Cr3CoO6 [Pc] by PBE+U -> formation energy -2.07 eV per atom